Computed values

crystal  space group  case  functional  E(ε) − E(0) [meV/atom]  average in-plane stress (tensile positive) [GPa]
Pb4S2SeTe  Pm  +2.25% biaxial strain in the (100) plane, other dimensions held  DFT (LDA)  8.310  2.027